## tin rhenium telluride (SnReTe4) (P3m1, no. 156)
PBE results
density of electronic states g(E) within roughly 0.2 eV on either side of the Fermi level: 0.871 states/eV per atom

## rock-salt copper monoxide
PBEsol results
density of electronic states g(E) within roughly 0.2 eV on either side of the Fermi level: 0.718 states/eV per atom
avg. Fermi velocity vF: 4.721 10⁵ m/s
relative energy vs. the P42/mmc polymorph: 128.5 meV per atom